Relaxed structures from a DFT study of these cases:
- C on O's site with added H near the interface of amorphous HfO2 on amorphous InGaZnO4
- C on O's site near the interface of amorphous HfO2 on amorphous InGaZnO4

They can include metastable forms and reference structures, such as a clean host or a free molecule. Learned potentials proposed many of the starting structures, and made any amorphous part.

A periodic cell (CGa20Hf40In20O159Zn20, charge +3, net moment 1 μB), relaxed in r2SCAN:
260
Lattice="11 0 0 0 11 0 0 0 26.3517" pbc="T T T"
O 7.833 0.962 0.068
O 5.128 0.051 0.492
O 4.294 5.668 0.453
In 9.489 2.318 0.847
Ga 1.218 4.143 0.839
O 3.387 8.118 0.801
O 10.171 6.843 0.892
Zn 5.123 1.998 1.003
Zn 6.868 7.195 1.339
C 9 7.063 1.638
O 7.553 9.734 1.554
O 0.761 10.091 1.657
O 6.88 5.201 1.792
In 4.85 9.459 1.808
In 1.866 0.936 1.859
In 9.677 10.005 1.866
Zn 7.132 0.563 1.998
O 0.769 2.764 2.048
O 1.565 5.479 1.964
O 3.638 2.021 2.282
In 3.51 6.463 2.287
O 6.546 2.342 2.381
Ga 0.39 6.804 2.495
O 9.327 7.982 2.546
O 9.251 0.96 2.61
O 9.184 3.674 2.674
O 5.417 7.61 2.68
Ga 8.496 5.384 2.772
O 3.149 10.302 2.804
Zn 5.858 4.013 2.99
O 1.702 7.848 3.05
O 5.83 10.711 3.421
O 4.236 4.767 3.554
Ga 1.484 9.619 3.601
Zn 4.199 0.674 3.736
Zn 3.024 3.155 3.654
O 10.328 5.919 3.726
Zn 8.053 2.416 3.813
In 0.107 3.908 3.77
O 1.252 0.676 4.027
O 10.441 9.549 4.045
O 7.767 6.081 4.422
In 10.234 0.57 4.686
In 5.801 7.386 4.707
In 9.264 7.825 4.71
O 1.863 4.069 4.841
O 3.651 7.019 4.78
O 6.701 3.416 4.932
Ga 6.878 10.457 4.88
O 7.377 8.733 5.038
O 8.161 0.806 5.208
O 3.719 1.804 5.248
O 10.222 2.717 5.212
O 2.077 9.528 5.427
In 3.561 5.091 5.613
Ga 7.254 4.916 5.836
Zn 5.395 2.247 6.039
In 2.027 0.688 6.107
Ga 3.04 8.137 6.1
O 5.678 5.827 6.192
O 5.942 0.205 6.287
O 0.018 10.856 6.546
O 9.977 7.642 6.609
O 4.816 8.554 6.641
Zn 0.478 8.902 6.876
Ga 10.688 3.162 6.954
Ga 7.755 1.099 7.103
O 8.328 4.987 7.325
O 1.902 7.47 7.353
O 0.072 4.867 7.492
Ga 4.907 10.216 7.462
O 1.053 2.034 7.6
O 6.477 2.384 7.629
O 3.335 4.606 7.583
Ga 9.747 6.178 7.664
Zn 5.601 7.062 7.734
O 3.164 10.774 7.689
O 9.223 2.268 7.761
O 8.484 10.675 8.011
Zn 1.751 5.679 8.161
In 10.414 0.49 8.475
O 7.26 7.337 8.663
In 7.811 3.558 8.911
O 0.628 9.596 8.852
O 5.8 10.498 9.003
Zn 2.032 2.354 9.193
O 4.554 6.519 9.248
In 7.598 9.27 9.243
Ga 4.234 4.603 9.289
Ga 2.412 10.07 9.271
Zn 5.503 1.459 9.449
O 10.28 6.75 9.379
O 3.954 2.742 9.54
O 6.125 4.544 10.004
O 3.682 8.97 9.987
O 2.442 5.454 10.116
Ga 10.919 8.419 10.119
O 7.199 2.01 10.226
O 2.16 0.538 10.284
O 10.11 1.002 10.432
In 6.365 6.666 10.55
Ga 3.192 7.207 10.55
O 9.012 4.036 10.59
O 9.285 9.125 10.604
Ga 9.646 5.75 10.816
O 1.355 2.819 10.964
O 1.432 7.952 11.078
O 6.508 8.832 11.061
Ga 4.942 9.888 11.126
O 5.074 0.715 11.298
In 8.306 0.693 11.349
Zn 0.668 0.629 11.581
In 3.407 1.886 11.588
O 8.194 6.501 11.631
Zn 6.818 3.399 11.686
Ga 1.732 4.468 11.66
O 0.015 5.243 11.92
O 4.577 6.789 11.876
O 3.519 3.961 12.141
In 9.893 3.245 12.429
O 0.284 9.949 12.548
In 8.592 8.491 12.559
O 4.248 9.437 12.787
O 7.944 2.199 12.866
Ga 4.5 5.266 12.877
Ga 1.071 8.329 12.97
O 8.044 10.535 13.006
O 6.225 4.567 13.145
O 10.776 1.559 13.199
O 2.635 1.015 13.31
O 2.023 6.682 13.434
O 10.397 7.498 13.362
Zn 5.533 8.276 13.493
O 1.172 3.921 13.595
Zn 7.783 5.834 13.745
O 7.236 7.663 13.864
O 9.382 4.607 13.988
Zn 10.293 10.716 13.951
Hf 0.219 5.73 14.128
Zn 3.27 10.327 14.143
Hf 1.425 2.124 14.454
Hf 7.426 0.959 14.595
O 4.269 5.502 14.712
O 1.859 8.844 14.737
O 5.657 2.232 15.008
Hf 3 7.11 15.257
O 4.717 8.197 15.32
Hf 5.689 4.212 15.351
O 8.973 10.866 15.371
O 0.673 0.296 15.519
O 8.43 2.345 15.713
O 7.336 5.221 15.732
O 6.105 10.808 15.708
O 2.875 2.601 15.837
O 1.641 5.648 15.816
O 0.092 2.771 15.937
O 10.19 6.003 15.921
O 3.36 10.716 16.051
Hf 9.194 4.244 16.19
Hf 4.528 1.248 16.473
Hf 10 1.129 16.564
Hf 1.318 9.708 16.697
Hf 5.854 9.021 16.752
O 7.525 8.014 16.932
O 2.414 7.822 17.134
O 10.814 8.24 17.14
O 5.363 4.18 17.279
Hf 0.598 6.385 17.425
Hf 1.761 3.311 17.472
O 10.883 4.311 17.656
O 10.484 10.578 17.833
O 5.094 7.351 17.895
O 5.86 1.394 18.009
O 8.311 4.572 17.981
Hf 6.769 6.077 18.077
Hf 9.051 8.715 18.143
O 3.476 2.211 18.239
O 9.343 1.964 18.308
O 2.278 10.202 18.342
O 2.113 5.109 18.546
O 5.127 9.847 18.538
O 7.98 10.372 18.571
O 1.034 1.936 18.666
Hf 3.565 8.431 18.984
Hf 5.244 3.127 19.065
O 8.093 7.142 19.194
Hf 9.806 3.776 19.301
O 10.56 6.088 19.322
Hf 9.693 0.411 19.626
Hf 2.558 0.788 19.639
O 5.836 5.193 19.633
Hf 6.328 0.18 19.722
O 1.687 7.727 19.683
O 9.979 8.841 20.009
O 6.848 2.405 20.151
Hf 1.356 5.732 20.333
O 4.557 1.171 20.36
O 0.514 0.122 20.61
O 8.637 4.758 20.599
O 2.996 9.851 20.605
O 4.142 3.715 20.693
O 0.432 3.989 20.722
O 4.315 7.526 20.698
O 9.666 2.184 20.795
O 8.165 0.079 20.944
Hf 9.225 6.717 20.915
Hf 0.824 9.073 21.029
O 2.276 1.927 21.37
Hf 4.652 5.532 21.417
O 6.009 9.905 21.453
Hf 7.52 3.468 21.699
O 0.166 7.002 21.736
Hf 0.394 2.244 21.842
O 2.56 5.851 21.93
O 7.809 7.825 21.876
O 6.469 5.164 22.244
Hf 4.207 9.165 22.187
Hf 4.136 2.215 22.254
Hf 7.921 9.765 22.396
O 2.114 8.609 22.619
O 10.098 9.555 22.625
O 4.037 0.096 22.87
O 6.167 2.293 22.869
O 8.948 5.746 22.888
O 4.182 4.197 23.107
O 8.649 2.97 23.301
Hf 1.534 6.875 23.385
O 5.251 7.673 23.362
O 0.688 0.846 23.455
O 0.381 3.415 23.539
Hf 7.157 6.625 23.555
O 8.528 0.15 23.99
O 3.288 2.076 24.223
Hf 9.678 4.462 24.384
O 7.992 8.477 24.357
Hf 10.442 10.555 24.352
O 6.151 0.046 24.524
O 10.972 6.18 24.538
Hf 7.317 1.883 24.56
O 2.96 6.21 24.619
Hf 4.131 0.219 24.88
O 5.816 5.686 24.902
O 0.536 8.721 24.911
O 3.632 9.265 24.854
Hf 1.241 2.166 24.973
Hf 4.105 4.282 25.075
O 8.394 6.016 25.292
Hf 9.717 7.572 25.312
Hf 4.473 7.338 25.412
O 5.597 2.923 25.694
O 8.314 3.413 25.712
Hf 7.34 9.971 25.841
O 10.731 1.101 25.868
O 2.337 0.484 26.099
O 2.472 3.513 26.069
O 10.827 3.754 26.069
O 9.447 9.536 26.094
Zn 6.892 4.662 26.266
O 6.069 8.334 26.325
In 1.927 9.352 26.347

A periodic cell (CGa20Hf40In20O159Zn20, charge -1, net moment 1 μB), relaxed in r2SCAN:
260
Lattice="11 0 0 0 11 0 0 0 26.3517" pbc="T T T"
O 7.941 1.109 0.065
O 6.059 8.396 0.105
In 1.709 9.311 0.25
O 4.365 5.715 0.432
O 5.209 0.092 0.484
Ga 0.868 4.341 0.721
C 10.369 5.563 0.733
O 3.437 8.273 0.663
Zn 5.216 2.034 1.028
In 9.656 2.068 0.989
O 0.156 7.922 1.102
O 7.625 9.794 1.512
Zn 6.962 7.489 1.605
O 7.145 5.422 1.698
In 4.844 9.561 1.82
In 1.896 1.012 1.925
In 9.677 9.479 1.883
O 0.736 10.263 1.867
O 0.693 2.769 1.958
Zn 7.271 0.606 2.061
O 1.915 5.295 2.101
Ga 9.003 5.486 2.117
O 3.647 2.14 2.241
In 3.635 6.588 2.214
O 6.574 2.39 2.431
O 8.72 7.47 2.407
Ga 0.651 6.711 2.459
O 9.259 0.782 2.676
O 9.178 3.622 2.707
O 5.34 7.741 2.8
Zn 6.221 4.209 2.945
O 3.201 10.418 2.853
Zn 2.979 3.761 2.965
O 1.969 7.808 3.102
O 5.853 10.826 3.414
O 4.538 4.875 3.532
Ga 1.591 9.582 3.585
Zn 4.245 0.909 3.729
O 10.476 5.934 3.695
In 0.087 3.853 3.772
Zn 8.127 2.437 3.897
O 10.351 9.267 3.961
O 1.225 0.598 4.104
In 9.114 7.557 4.536
In 10.192 0.358 4.599
O 1.975 3.927 4.645
O 7.614 5.969 4.584
In 5.773 7.157 4.764
Ga 6.838 10.356 4.861
O 3.652 6.812 4.987
O 7.277 8.629 5.041
O 6.768 3.243 5.099
O 8.166 0.668 5.243
O 10.216 2.622 5.202
O 3.741 1.695 5.413
O 2.04 9.412 5.454
In 3.619 4.796 5.587
Ga 7.23 4.799 5.938
In 2.009 0.621 6.091
Zn 5.417 2.149 6.088
Ga 2.984 8.005 6.161
O 5.977 0.08 6.349
O 5.601 5.576 6.377
O 9.901 7.525 6.502
O 10.952 10.75 6.513
O 4.738 8.47 6.745
Zn 0.373 8.806 6.761
Ga 10.641 3.061 6.935
Ga 7.733 0.983 7.09
O 8.323 4.904 7.426
O 1.807 7.443 7.444
O 0.06 4.77 7.461
Ga 4.865 10.146 7.485
O 0.995 1.928 7.622
O 3.244 4.48 7.615
Ga 9.751 6.104 7.604
O 6.454 2.24 7.732
Zn 5.552 6.97 7.74
O 3.13 10.73 7.716
O 9.188 2.179 7.763
Zn 1.722 5.619 8.122
O 8.451 10.613 8.097
In 10.397 0.413 8.45
O 7.195 7.271 8.698
In 7.803 3.465 8.933
O 0.582 9.559 8.85
O 5.734 10.408 9.064
Zn 2.035 2.291 9.161
Ga 4.198 4.536 9.272
O 4.505 6.441 9.271
O 10.252 6.694 9.342
In 7.554 9.193 9.264
Ga 2.365 10.002 9.262
Zn 5.507 1.394 9.444
O 3.94 2.676 9.563
O 6.096 4.476 10.017
O 3.636 8.907 9.999
O 2.393 5.406 10.128
Ga 10.89 8.353 10.079
O 2.161 0.474 10.295
O 7.179 1.964 10.29
O 10.093 0.957 10.42
Ga 3.148 7.147 10.546
O 9.031 3.979 10.584
In 6.326 6.591 10.562
O 9.264 9.054 10.613
Ga 9.633 5.703 10.785
O 1.346 2.764 10.947
O 1.39 7.919 11.072
O 6.482 8.769 11.096
Ga 4.918 9.849 11.091
O 5.071 0.676 11.319
In 8.312 0.643 11.362
Zn 0.655 0.633 11.561
In 3.397 1.841 11.575
Ga 1.708 4.415 11.647
O 8.182 6.439 11.625
Zn 6.745 3.329 11.706
O 0.005 5.228 11.906
O 4.542 6.754 11.885
O 3.502 3.92 12.143
In 9.865 3.23 12.434
O 0.277 9.964 12.549
In 8.576 8.454 12.559
O 4.221 9.422 12.771
O 7.934 2.17 12.885
Ga 4.461 5.234 12.89
Ga 1.062 8.345 12.957
O 8.048 10.503 13.025
O 6.184 4.53 13.132
O 10.79 1.572 13.197
O 2.651 1.022 13.326
O 2.018 6.709 13.435
O 10.393 7.5 13.351
Zn 5.513 8.258 13.469
O 1.192 3.931 13.585
Zn 7.758 5.789 13.69
O 7.209 7.624 13.84
O 9.398 4.609 13.965
Zn 10.298 10.731 13.956
Hf 0.23 5.738 14.114
Zn 3.297 10.334 14.154
Hf 1.448 2.139 14.466
Hf 7.427 0.978 14.617
O 4.263 5.535 14.715
O 1.854 8.878 14.722
O 5.66 2.268 15.066
Hf 2.992 7.16 15.258
O 4.713 8.24 15.309
Hf 5.671 4.247 15.398
O 8.982 10.893 15.373
O 0.686 0.337 15.5
O 7.351 5.204 15.634
O 8.439 2.369 15.702
O 6.103 10.846 15.72
O 2.896 2.642 15.841
O 1.651 5.677 15.811
O 0.102 2.813 15.918
O 10.199 6.035 15.889
O 3.362 10.758 16.051
Hf 9.196 4.282 16.17
Hf 4.539 1.281 16.536
Hf 10.011 1.175 16.558
Hf 1.315 9.763 16.712
Hf 5.853 9.054 16.765
O 7.523 8.048 16.914
O 2.403 7.883 17.12
O 10.805 8.285 17.104
O 5.398 4.293 17.329
Hf 0.595 6.437 17.423
Hf 1.781 3.38 17.476
O 10.891 4.361 17.636
O 10.506 10.63 17.794
O 8.306 4.633 17.918
O 5.095 7.429 17.891
O 5.881 1.5 18.039
Hf 6.754 6.13 18.14
Hf 9.045 8.773 18.124
O 9.328 1.981 18.281
O 3.486 2.297 18.261
O 2.259 10.305 18.339
O 2.113 5.177 18.535
O 5.114 9.953 18.498
O 7.961 10.418 18.525
O 1.032 2.023 18.657
Hf 3.553 8.535 19.001
Hf 5.249 3.238 19.167
O 8.12 7.213 19.201
Hf 9.832 3.762 19.274
O 10.582 6.185 19.279
Hf 9.698 0.417 19.638
Hf 6.334 0.275 19.742
Hf 2.573 0.873 19.691
O 5.823 5.33 19.674
O 1.67 7.814 19.666
O 9.983 9.046 19.937
O 6.865 2.554 20.197
Hf 1.373 5.805 20.348
O 4.583 1.298 20.371
O 8.604 4.775 20.445
O 0.549 0.192 20.597
O 4.27 7.619 20.63
O 3.037 9.962 20.592
O 9.727 2.207 20.735
O 0.401 4.083 20.708
O 4.161 3.844 20.776
O 8.125 0.182 20.905
Hf 9.253 6.647 20.897
Hf 0.788 9.152 21.022
O 2.281 2.025 21.392
O 6.007 9.928 21.418
Hf 4.657 5.737 21.558
O 0.151 7.058 21.699
Hf 7.598 3.593 21.786
Hf 0.389 2.283 21.891
O 7.957 7.823 21.866
O 2.546 5.952 21.951
O 6.478 5.22 22.249
Hf 4.201 9.252 22.244
Hf 4.15 2.358 22.326
Hf 7.925 9.782 22.383
O 2.095 8.723 22.561
O 10.091 9.562 22.551
O 4.063 0.248 22.838
O 8.882 5.5 22.775
O 6.199 2.474 22.898
O 5.062 7.394 23.062
O 8.816 2.827 23.237
O 4.133 4.301 23.203
O 0.596 0.834 23.44
Hf 1.556 6.994 23.415
O 0.475 3.431 23.522
Hf 7.208 6.727 23.527
O 8.519 0.113 24.004
O 7.195 8.799 24.078
O 3.271 2.13 24.295
Hf 9.704 4.429 24.355
O 0.036 6.085 24.375
Hf 10.41 10.416 24.377
O 3.983 9.284 24.495
O 6.133 0.357 24.596
Hf 7.38 2.003 24.567
O 2.928 6.351 24.705
Hf 4.142 0.258 24.879
O 5.861 5.86 24.87
O 0.659 8.668 24.86
Hf 1.201 2.041 25.005
O 8.469 6.453 25.123
Hf 3.958 4.349 25.174
Hf 4.57 7.43 25.315
O 8.113 3.733 25.458
Hf 10.151 7.289 25.729
O 5.503 3.099 25.79
Hf 7.276 10.033 25.779
O 10.869 0.711 25.94
O 10.66 3.214 25.867
O 9.291 9.28 25.886
O 2.227 3.669 26.021
O 2.424 0.385 26.138
Zn 6.728 4.811 26.271

A periodic cell (CGa20Hf40In20O159Zn20, charge +2), relaxed in r2SCAN:
260
Lattice="11 0 0 0 11 0 0 0 26.3517" pbc="T T T"
O 7.818 0.953 0.021
Ga 1.249 5.087 0.249
O 6.05 8.316 0.165
O 10.457 7.509 0.342
O 4.348 5.679 0.45
O 5.253 10.974 0.398
O 3.383 8.16 0.743
C 0.203 6.693 0.875
Zn 5.236 1.916 1.026
In 9.605 2.382 0.964
O 7.655 9.664 1.625
O 0.769 9.942 1.577
Zn 7.024 7.547 1.744
In 9.728 9.398 1.747
O 7.103 5.463 1.843
In 4.798 9.504 1.831
In 1.783 0.886 1.854
O 0.587 2.551 1.967
Zn 7.341 0.557 2.058
O 3.623 2.016 2.148
O 1.87 5.15 2.116
O 6.635 2.381 2.301
In 3.639 6.494 2.299
O 8.838 7.4 2.538
O 9.21 0.942 2.67
O 9.191 3.752 2.702
Ga 0.665 6.545 2.786
O 3.144 10.354 2.782
Zn 2.921 3.616 2.871
Zn 6.071 4.084 2.865
Ga 8.681 5.527 2.917
O 5.336 7.715 2.852
O 1.954 7.73 3.161
O 5.822 10.82 3.35
O 4.451 4.78 3.486
Ga 1.565 9.514 3.57
Zn 4.157 0.847 3.693
In 0.152 3.67 3.706
O 10.41 9.288 3.846
Zn 8.143 2.39 3.856
O 10.464 5.776 3.931
O 1.203 0.463 4.016
In 10.175 0.363 4.568
O 1.999 3.809 4.611
O 7.763 5.939 4.579
In 9.167 7.739 4.671
In 5.742 7.197 4.834
Ga 6.794 10.367 4.822
O 6.752 3.23 5.002
O 3.625 6.736 4.959
O 7.273 8.638 5.015
O 8.15 0.621 5.227
O 10.205 2.557 5.182
O 3.721 1.626 5.381
O 2.062 9.359 5.432
In 3.608 4.718 5.556
Ga 7.258 4.734 5.914
In 2 0.548 6.074
Zn 5.401 2.091 6.068
Ga 2.98 7.94 6.148
O 5.942 0.046 6.319
O 5.663 5.595 6.291
O 10.954 10.71 6.473
O 9.918 7.547 6.579
O 4.762 8.403 6.689
Ga 10.652 3.021 6.917
Zn 0.431 8.789 6.854
Ga 7.735 0.942 7.083
O 0.076 4.731 7.441
O 8.332 4.865 7.403
O 1.828 7.391 7.449
Ga 4.861 10.085 7.468
O 1.004 1.882 7.601
O 3.297 4.466 7.589
Ga 9.769 6.057 7.611
O 9.194 2.144 7.745
O 6.465 2.223 7.682
O 3.121 10.648 7.697
Zn 5.557 6.907 7.758
Zn 1.743 5.561 8.129
O 8.46 10.562 8.061
In 10.396 0.377 8.436
O 7.196 7.243 8.701
O 0.585 9.52 8.844
In 7.815 3.421 8.93
O 5.74 10.373 9.032
Zn 2.023 2.232 9.168
Ga 4.21 4.487 9.284
O 4.512 6.392 9.277
O 10.255 6.643 9.349
In 7.56 9.17 9.268
Ga 2.373 9.961 9.272
Zn 5.504 1.353 9.442
O 3.937 2.634 9.55
O 6.108 4.44 10.024
O 3.649 8.86 9.985
O 2.387 5.37 10.127
Ga 10.887 8.31 10.08
O 2.158 0.434 10.296
O 7.18 1.92 10.277
O 10.096 0.917 10.405
Ga 3.148 7.111 10.55
O 8.985 3.952 10.624
In 6.336 6.566 10.568
O 9.271 9.023 10.612
Ga 9.618 5.673 10.8
O 1.356 2.722 10.959
O 1.39 7.899 11.077
O 6.49 8.758 11.108
Ga 4.911 9.813 11.091
O 5.065 0.635 11.307
In 8.324 0.632 11.375
Zn 0.642 0.6 11.564
In 3.4 1.808 11.579
O 8.18 6.425 11.646
Zn 6.79 3.343 11.695
Ga 1.704 4.379 11.652
O 10.986 5.184 11.926
O 4.551 6.723 11.89
O 3.509 3.892 12.138
In 9.854 3.23 12.48
In 8.581 8.441 12.562
O 0.281 9.957 12.594
O 4.197 9.376 12.759
O 7.929 2.164 12.903
Ga 4.478 5.196 12.885
Ga 1.053 8.327 12.961
O 8.14 10.508 13.068
O 10.769 1.551 13.214
O 6.222 4.536 13.165
O 2.659 1.008 13.349
O 2.005 6.687 13.446
O 10.39 7.472 13.364
Zn 5.506 8.211 13.43
O 1.183 3.912 13.598
Zn 7.784 5.811 13.734
O 7.213 7.633 13.864
O 9.379 4.599 14.034
Zn 10.241 10.717 13.971
Hf 0.225 5.721 14.132
Zn 3.286 10.303 14.135
Hf 1.421 2.109 14.458
Hf 7.454 1.002 14.646
O 4.262 5.498 14.713
O 1.856 8.856 14.739
O 5.678 2.277 15.051
Hf 2.999 7.122 15.246
O 4.722 8.202 15.289
Hf 5.708 4.256 15.376
O 8.985 10.921 15.457
O 0.671 0.336 15.563
O 6.092 10.849 15.685
O 8.44 2.393 15.777
O 2.873 2.615 15.834
O 7.352 5.269 15.769
O 1.649 5.653 15.836
O 10.204 6.042 15.931
O 0.104 2.827 15.951
O 3.37 10.716 16.056
Hf 9.207 4.291 16.238
Hf 4.514 1.284 16.472
Hf 10.025 1.192 16.643
Hf 5.854 9.067 16.696
Hf 1.351 9.744 16.689
O 7.56 8.136 16.901
O 2.443 7.862 17.113
O 10.829 8.305 17.148
O 5.362 4.27 17.3
Hf 0.606 6.44 17.435
Hf 1.755 3.371 17.45
O 10.873 4.362 17.691
O 5.125 7.413 17.877
O 10.46 10.635 17.909
O 5.845 1.464 17.991
O 8.315 4.654 18.04
Hf 6.796 6.147 18.088
Hf 9.061 8.831 18.125
O 3.478 2.297 18.235
O 9.376 2.059 18.382
O 2.253 10.254 18.364
O 2.115 5.162 18.539
O 5.138 9.921 18.488
O 1.054 1.953 18.611
O 7.981 10.473 18.596
Hf 3.635 8.489 18.954
Hf 5.243 3.205 19.067
O 8.117 7.251 19.168
O 10.576 6.163 19.333
Hf 9.794 3.913 19.375
Hf 2.565 0.887 19.628
O 5.875 5.282 19.644
O 1.743 7.763 19.596
Hf 6.315 0.258 19.71
Hf 9.644 0.492 19.702
O 6.873 2.478 20.095
O 9.997 8.92 20.052
O 4.558 1.29 20.339
Hf 1.36 5.772 20.328
O 3.013 9.933 20.583
O 0.463 0.188 20.679
O 4.167 3.829 20.703
O 0.473 4.027 20.705
O 4.321 7.609 20.665
O 8.721 4.931 20.757
O 9.606 2.3 20.894
Hf 9.218 6.997 20.944
Hf 0.959 9.105 20.881
O 8.111 0.118 20.988
O 2.28 2.014 21.348
Hf 4.693 5.661 21.433
O 5.878 10.039 21.426
Hf 7.537 3.523 21.674
O 0.247 7.15 21.672
O 7.639 8.019 21.797
Hf 0.398 2.296 21.885
O 2.595 5.919 21.911
Hf 4.141 2.337 22.248
O 6.53 5.238 22.224
Hf 4.147 9.269 22.242
O 2.125 8.724 22.549
Hf 7.644 9.943 22.541
O 6.192 2.36 22.831
O 4.001 0.233 22.869
O 9.039 6.318 22.977
O 9.755 9.291 23.043
O 4.234 4.311 23.123
Hf 1.628 6.965 23.349
O 5.114 7.585 23.256
O 8.576 3.308 23.379
O 0.715 0.954 23.477
O 0.359 3.489 23.542
Hf 7.07 6.746 23.492
O 8.636 0.522 23.769
O 3.274 2.215 24.223
O 6.253 0.005 24.345
O 7.594 8.612 24.319
O 0.081 6.244 24.421
Hf 10.379 10.779 24.406
Hf 9.702 4.613 24.484
Hf 7.359 2.002 24.607
Hf 9.716 7.838 24.598
O 2.941 6.331 24.695
O 3.769 9.351 24.749
O 0.595 8.927 24.75
Hf 4.204 0.363 24.858
O 5.884 5.724 24.922
Hf 1.255 2.329 25.036
Hf 4.22 4.26 25.091
O 8.493 6.211 25.296
Hf 4.523 7.364 25.448
O 5.514 2.703 25.593
O 8.324 3.504 25.833
O 10.739 1.21 25.88
O 2.413 3.838 25.937
O 9.309 9.589 25.875
Hf 7.214 9.978 25.902
O 10.861 3.904 26.043
O 2.397 0.544 26.066
In 1.968 9.406 26.212
Zn 7.171 5.062 26.324
